Calculated properties

Zr(NMe2)4 adsorbed on bare monoclinic HfO2(001), non-dissociative adsorption, θ = 0.95 nm⁻² | r2SCAN+rVV10 (remark: partly dissociated, with a bond stretched by over 18%; the clean slab may have lower forms) | net Bader charge on the adsorbate 0.17 e | vacuum level shift on adsorption -1.15 eV
WBr5 + SiH2Cl2 → WHBr4 + SiHBrCl2 (gas-phase ligand exchange) | transition-state theory with Eckart tunneling on ωB97M-V//ωB97X-D3(BJ) (remark: not checked against measurements; strong spin-orbit coupling is left out) | log10 of the rate constant in cm³ molecule⁻¹ s⁻¹ (100 °C, high-pressure limit) -23.4 | log10 of the rate constant in cm³ molecule⁻¹ s⁻¹ (200 °C, high-pressure limit) -21.8 | log10 of the rate constant in cm³ molecule⁻¹ s⁻¹ (300 °C, high-pressure limit) -20.8 | log10 of the rate constant in cm³ molecule⁻¹ s⁻¹ (400 °C, high-pressure limit) -20.0
clean NiSi(010) (Pnma setting, b the shortest axis), N atom (bonded to 3 C, and to Si of the surface) of intact adsorbed NMe3, adsorbate coverage of 0.89 per nm² | r2SCAN+rVV10 (remark: the thin slab distorts; the surface is metastable, as it has a lower form) | bond length N-C 1.48 Å | bond length N-Si (to the surface) 2.05 Å | height above the adsorbate-free surface's top heavy atom 2.0 Å
Ge(100)-(2×1) surface with one OH and one H per dimer (all OH on the same side of the dimer row), etch step (*Ge)2(*GeH)Ge(OH) + HBr(g) → (*Ge)2GeBr(OH) + *GeH2 (HBr breaking the Ge-Ge dimer bond), reactive Ge, pre-reaction bond lengths O 1.80, Ge 2.44, Ge 2.45, Ge 2.51 Å, 2.51 Å bond broken, 1.28 nm² supercell | transition-state theory on r2SCAN+rVV10 (remark: this method missed its lab check on barriers; a higher saddle may lie on the way) | log10 of the rate of crossing the barrier in s⁻¹ (from the gas at 1 Torr, per free site, 250 °C) -3.6 | log10 of the rate of crossing the barrier in s⁻¹ (from the gas at 1 Torr, per free site, 600 °C) -1.0
amorphous Al2O3 with 7.2 F per nm², ligand transfer F* + Al(C2H5)3 → C2H5* + AlF(C2H5)2, which hands C2H5 to a top Al atom (originally bonded to 2 O and 2 F), 1.11 nm² cell | HSE06-D3(BJ)//r2SCAN+rVV10 (remark: r2SCAN+rVV10 missed its lab check on barriers; a higher saddle may lie on the way; a more strongly bound state lies off this path; one patch of a glass that a learned potential made; the surface is metastable, as it has a lower form) | overall barrier (largest rise from any state to a later one, desorption included) 1.54 eV
2H-AlN, Zn–Hf defect pair (ZnAl–HfAl), charge +1, spin 1/2, about Cs symmetry, nucleus: Al with 4 N at 1.87 to 1.90 Å, 1.9 Å from the atom with the most spin | DD-PBE0 on HSE06 geometries | quadrupole coupling eQVzz/h of ²⁷Al 4.75 MHz | net spin on the atom (in its Voronoi cell) -0.002 electrons
the reaction Ir(Cp)* → Ir(cyclo[CCHCHCHCH])* + H* on Ir(100) | RPBE//rev-vdW-DF2 | activation barrier from the adsorbed reactant 1.86 eV
pristine GaAs(110), W atom (in F5W; bonded to 5 F, and to As of the surface) of the adsorbed product of the step WF6 → WF5* + F*, adsorbate coverage of 0.74 per nm² | r2SCAN ΔSCF on r2SCAN+rVV10 geometries (remark: not checked against measurements; the product may have lower forms; less sure, as electrons probably drifted into a level that the hole pulls down; less sure for a transition metal in a compound) | core-level W 4f7/2 binding-energy shift (relative to W bonded to 6 F in gaseous WF6) -5.64 eV | final-state (screening) part of the W 4f7/2 shift (relative to W bonded to 6 F in gaseous WF6) -4.26 eV
amorphous Al2O3 layer between (110)-oriented tungsten electrodes with an additional 6.2 oxygen atoms per square nanometre, O atom (bonded to 2 Al at 1.84 to 1.88 Å and 2 W at 2.14 to 2.23 Å; 2.8 Å from the defect's centre; 1.7 Å into the amorphous Al2O3 from the electrode's outer plane) at H on O's site (1.5 Å into the amorphous Al2O3 from the electrode's outer plane) in a stack | r2SCAN ΔSCF (remark: atoms' shifts narrowly missed their lab check; one small model of the interface; the stack has a lower, rebuilt form; includes a wider rearrangement of the stack; atoms move off their sites; the shift's zero is unsure by a few tenths of an eV) | core-level O 1s binding-energy shift (relative to the mean line 3 to 5.5 Å from the metal in the amorphous Al2O3 without the defect) -0.61 eV
tantalum at the Σ7 (111) twist grain boundary in fcc Cu, substitutional at Cu site, 2.58 solute atoms/nm² | DFT (r2SCAN) (remark: the solute changed the boundary's structure) | shortest Ta-Cu distance 2.42 Å | Bader charge of the Ta solute 1.25 e | expansion normal to the boundary, relative to the clean one 0.10 Å
α-cristobalite SiO2(101) with 4.9 single silanols per nm², band of the O-H stretch of weakly hydrogen-bonded OH bonded to Hf and Si (one mode per cell) at the reacting site after the step Ta-O-H* + HfCl4 → Ta-O-HfCl3* + HCl (earlier: TaCl5 binds at O-H and loses Cl as HCl, then H2O replaces the grafted group's Cl with OH, releasing HCl (four times)), 1.6 nm² cell | rev-vdW-DF2 (remark: such values missed their lab check in r2SCAN+rVV10; the product may have lower forms) | harmonic wavenumber 3409 cm-1
TiN (Fm-3m), Hf diffusing by the vacancy mechanism, Ti-site substitutional–vacancy pair, vacancy also on the Ti site | DFT (r2SCAN) (remark: this method missed its lab check) | activation energy of diffusion at a fixed vacancy concentration 4.57 eV
Ti_Si at the coincidence interface of tetragonal WSi2(110) with 3C-SiC(111) terminated by Si, 1 solute per 0.71 nm², 4:9 surface unit cell match, twist angle 0.2°, SiC strain -1.7% and -2.5% | DFT (r2SCAN) (remark: not checked against measurements; an idealized interface, with no sites tried inside the SiC) | segregation energy from a substitutional site in bulk WSi2 (negative if bound) (most stable site) -1.95 eV
amorphous multicomponent oxide with In, Ga and Zn cations in a mole ratio of 5:1:6, Zn atom (bonded to 3 O; to 4 O without the defect; 2.08 Å from the defect) at an O vacancy (charge 0; the missing O was bonded to 1 In and 3 Zn; nearest metals In at 1.8 Å, Zn at 1.9 Å, Zn at 2.1 Å, Zn at 2.7 Å and Zn at 3.7 Å) | DFT (r2SCAN) (remark: such values missed their lab check; a learned potential made the glass) | quadrupole coupling C_Q of ⁶⁷Zn 27.7 MHz | field-gradient asymmetry η 0.44
W (Im-3m), ordered substitutional alloy with S occupying 1/16 of the W sites, P4mm W15S cell, zero net charge, [100] tensile loading, transverse and shear stresses relaxed | DFT (r2SCAN) (remark: the cell distorts with no load, and only one orientation of that was followed) | strain energy (at 1% tensile strain) 1.7 meV/atom | strain energy (at 2.5% tensile strain) 10.4 meV/atom | strain energy (at 5% tensile strain) 38.7 meV/atom | strain energy (at 7.5% tensile strain) 80.9 meV/atom | strain energy (at 8.8% tensile strain) 105.8 meV/atom | strain energy (at 10% tensile strain) 132.3 meV/atom
Pd_6/Si(100)-p(2×2), clean, asymmetric dimers, most stable cluster geometry obtained, surface reaction not included | r2SCAN+rVV10 (remark: this method missed its lab check; an atom lies within the surface; a larger cell may hold a lower, longer shape; rests on an intact structure that is metastable against reacting with the surface; this method wrongly makes the bulk metal magnetic; the flat form isn't level) | energy per atom relative to the bulk metal -0.10 eV